Simulation summary

The (010) surface of Bi3AsTe3 (P21/m) (8.6 Å film) was studied in r2SCAN, where its electron affinity χ equals 4.6 eV.
Within BLYP, a (110)-oriented surface of La<sub>3</sub>Pt<sub>4</sub>Ge<sub>2</sub> (C2/m, no. 12) (8.0 Å film) is found to have a workfunction of 2.7 eV.